Computed values

Q: What does r2SCAN+rVV10 give for La2Sc2Bi2P (I4/mmm)?
A: The bare intraband plasma frequency ħω_p is 2.85 eV, the minimum unscreened plasma energy over polarizations is 2.47 eV, the lowest-energy plasmon is 13.49 eV, the solar-weighted absorptance of an optically thick sample is 57 %, the daylight transmittance of a 10 nm film is 38 % and the hyperbolic window width is 0.00 eV.

Task: estimate the DFT (r2SCAN) result for ZrNiSb (Pnma).
Answer: bare intraband plasma frequency ħω_p 2.80 eV, minimum unscreened plasma energy over polarizations 2.40 eV, lowest-energy plasmon 17.95 eV, solar-weighted absorptance of an optically thick sample 50 %, daylight transmittance of a 10 nm film 25 % and hyperbolic window width 0.00 eV

Task: estimate the r2SCAN+rVV10 result for Sr₂AgSi (R3m).
Answer: bare intraband plasma frequency ħω_p 2.60 eV, minimum unscreened plasma energy over polarizations 1.98 eV, lowest-energy plasmon 8.49 eV, solar-weighted absorptance of an optically thick sample 53 %, daylight transmittance of a 10 nm film 44 % and hyperbolic window width 0.00 eV

Task: estimate the DFT (r2SCAN) result for Hf₂GaN (R3m).
Answer: bare intraband plasma frequency ħω_p 4.39 eV, minimum unscreened plasma energy over polarizations 3.32 eV, lowest-energy plasmon 15.60 eV, solar-weighted absorptance of an optically thick sample 46 %, daylight transmittance of a 10 nm film 25 % and hyperbolic window width 0.00 eV

Q: What does DFT (r2SCAN) give for ZrPt2Zn3 (P6/mmm)?
A: The bare intraband plasma frequency ħω_p is 4.96 eV, the minimum unscreened plasma energy over polarizations is 3.43 eV, the lowest-energy plasmon is 8.00 eV, the quasi-static Q_LSPR (−ε1/ε2) at 633 nm is 0.23, the solar-weighted absorptance of an optically thick sample is 40 % and the daylight transmittance of a 10 nm film is 28 %.

Task: estimate the DFT (r2SCAN) result for TiCo₄Si₂ (P4₂/mnm).
Answer: bare intraband plasma frequency ħω_p 3.02 eV, lowest-energy plasmon 19.24 eV, solar-weighted absorptance of an optically thick sample 41 %, daylight transmittance of a 10 nm film 17 %, hyperbolic window width 0.00 eV and interband ε2 averaged over 800–2500 nm 39

Q: What does DFT (r2SCAN) give for YMg₅ (P-62m)?
A: The bare intraband plasma frequency ħω_p is 4.13 eV, the minimum unscreened plasma energy over polarizations is 3.67 eV, the lowest-energy plasmon is 10.99 eV, the quasi-static Q_LSPR (−ε1/ε2) at 633 nm is 0.46, the solar-weighted absorptance of an optically thick sample is 28 % and the daylight transmittance of a 10 nm film is 19 %.

Task: estimate the r2SCAN+U result for Ba2CeFeO6 (Fm-3m).
Answer: bare intraband plasma frequency ħω_p 2.13 eV, lowest-energy plasmon 1.03 eV, transparency bandwidth above the plasmon resonance 0.01 eV, solar-weighted absorptance of an optically thick sample 78 %, daylight transmittance of a 10 nm film 84 % and interband ε2 averaged over 800–2500 nm 1.8

Q: What does DFT (r2SCAN) give for Zr₈Bi (I4/mmm)?
A: The bare intraband plasma frequency ħω_p is 2.90 eV, the minimum unscreened plasma energy over polarizations is 2.70 eV, the lowest-energy plasmon is 16.44 eV, the quasi-static Q_LSPR (−ε1/ε2) at 633 nm is 0.13, the solar-weighted absorptance of an optically thick sample is 38 % and the daylight transmittance of a 10 nm film is 21 %.

Task: estimate the DFT (r2SCAN) result for Ba₂Mg₃Pd₂ (C2/m).
Answer: bare intraband plasma frequency ħω_p 3.28 eV, minimum unscreened plasma energy over polarizations 2.87 eV, lowest-energy plasmon 7.03 eV, quasi-static Q_LSPR (−ε1/ε2) at 633 nm 0.70, solar-weighted absorptance of an optically thick sample 39 % and daylight transmittance of a 10 nm film 40 %

Q: What does DFT (r2SCAN) give for Sr2Ir4Ga3Ge (P-4m2)?
A: The bare intraband plasma frequency ħω_p is 3.97 eV, the minimum unscreened plasma energy over polarizations is 2.58 eV, the lowest-energy plasmon is 13.20 eV, the quasi-static Q_LSPR (−ε1/ε2) at 633 nm is 0.12, the solar-weighted absorptance of an optically thick sample is 41 % and the daylight transmittance of a 10 nm film is 22 %.

Q: What does DFT (r2SCAN) give for SrLa₂In₃ (P4/mmm)?
A: The bare intraband plasma frequency ħω_p is 3.42 eV, the minimum unscreened plasma energy over polarizations is 2.92 eV, the lowest-energy plasmon is 10.21 eV, the quasi-static Q_LSPR (−ε1/ε2) at 633 nm is 0.33, the solar-weighted absorptance of an optically thick sample is 39 % and the daylight transmittance of a 10 nm film is 24 %.